Calculated properties

compound & space group & case & experiment & theory & calculated E$_g$^dir [eV] \\
\hline
ordered Mg$_{0.2}$Zn$_{0.8}$Se & I$\bar{4}$m2 & -4.5% (001) biaxial strain & - & LDA & 1.575 \\
hawleyite (cadmium sulfide) & - & -2% uniaxial strain parallel to [110] & unstrained CdS (sphalerite, F-43m): band gap = 2.4 eV & SOGGA11-X & 3.831 \\
wurtzite MgTe & P63mc & +0.75% biaxial strain in the (0001) plane & unstrained MgTe (β, wurtzite, P63mc): band gap = 3.49 eV (direct) & rSCAN & 3.015 \\
rock-salt GaN & Fm-3m & +2% uniaxial strain along [001], other dimensions held & unstrained GaN (wurtzite, P63mc): band gap = 3.39 eV (298 K) & AM05 & 2.459 \\
NaAuCdSiS2Se2 & P1 & - & - & HSE06 & 2.819 \\
Ag$_3$SnF$_7$ & Cm & at 2 GPa & - & DD-PBE0 & 4.147 \\
stannite-type CZTS & - & +1.5% uniaxial strain parallel to [100] & - & N12 & 0.378 \\
GaAlTe2 & Pnma & - & - & PBEsol & 0.942 \\
ScInS$_2$ & P6$_3$/mmc & -1.5% (0001) biaxial strain & - & N12 & 1.536 \\
Cu2AlBSe4 & I-4 & - & - & mBEEF & 1.982 \\
Y$_2$In$_3$Ga$_3$As$_8$ & P3m1 & - & - & mTASK & 0.731 \\
BaSrZnB2O6 & Cm & - & - & vdW-DF-C09 & 3.829 \\